Simulation summary

1. product complex of the gas-phase silylation Al(N(CH3)2)3 + SiH4 → Al(N(CH3)2)2(SiH3) + HN(CH3)2, spin singlet: PW6B95-D3(BJ)//ωB97X-D3(BJ) (remark: not checked against measurements) enthalpy minus the summed enthalpies of the isolated reactants, all at 298 K -32.1 kJ/mol
2. H-covered Si(001)-2×1, strained by +3.0% in its plane, reaction C (second layer) + Si (top layer) → C (top layer) + Si (second layer) (direct exchange between the top two layers; the two bonded atoms swap places directly, with no adatom or vacancy to help), 2.51 nm² cell: rev-vdW-DF2//r2SCAN+rVV10 (remark: not checked against measurements) energy of reaction -0.59 eV
3. rutile TiO2 with 1 Ba for Ti and 2 interstitial H in 8 formula units, lowest arrangement found, stress-free, space group Cm: DD-PBE0 on r2SCAN+rVV10 geometries (remark: not checked against measurements; the rutile cell is partly reconstructed) theoretical bandgap energy 4.26 eV
4. W, gold substitutional (AuW): r2SCAN meta-GGA (remark: the same calculation in PBEsol missed its lab check) principal value of the isotropic elastic dipole tensor, P (positive = expansive) 2.9 eV
5. clean (1̄11) surface of monoclinic ZrO₂, ordered monolayer of the carboxylic acid C5H10O2 (R-COOH → RCOO* + H*, R = butyl, H* on a surface anion), Γ = 4.51 molecules nm⁻², 2/cell: optB88-vdW on rev-vdW-DF2 geometries (remark: not checked against measurements) per-molecule reaction energy ΔE_r (from the uncoated surface and gaseous reactant, ΔE_r < 0 favorable) -2.30 eV
6. diamond (C), hydrogen in an interstitial position (Hᵢ), N↑ − N↓ equivalent to 1 μB at q = 0 and 0 μB at q = -1: DD-r2SCAN (remark: such values missed their lab check) vertical emission energy for radiative electron capture at charge state 0 1.35 eV, vertical photoionization energy for electron emission from charge state -1 1.58 eV, vertical photoluminescence energy for hole capture at charge -1 4.00 eV, vertical optical ionization energy, hole to the valence band, initial charge state 0 4.24 eV
7. gaseous SiCl(OSiH3), name: chloro(siloxo)silicon: ωB97M-V without VV10//ωB97X-D3(BJ) (remark: not checked against measurements) rotationally averaged electronic polarisability in the static limit 10.6 Å3
8. MoH₂Cl₂ + Cl channel of gas-phase MoH₂Cl₃ dissociation: r2SCAN-D4//ωB97X-D3(BJ) (remark: not checked against measurements) BDE(0 K) 3.39 eV